DFT results

Q: What does DFT (r2SCAN) give for FeRh2Al3 [P4/mmm] (+3.6% shear strain between [100] and [001])?
A: The D(E) averaged from about 0.2 eV below to about 0.2 eV above E_F is 0.358 states/eV per atom, the strain energy per atom is 6.852 meV/atom and the shear component of the stress tensor is 4.832 GPa.